Simulation summary

Task: estimate the r²SCAN result for Mn2FeRh [I-4m2].
Answer: net magnetic moment 0.81 μB per atom

Task: estimate the r²SCAN result for Pd4Pt2Bi [C2/m].
Answer: states at the Fermi level per eV per atom of its element (Pd 4d) 0.64, states at the Fermi level per eV per atom of its element (Pt 5d) 1.30, states at the Fermi level per eV per atom of its element (Bi 6s) 0.14 and states at the Fermi level per eV per atom of its element (Bi 6p) 0.44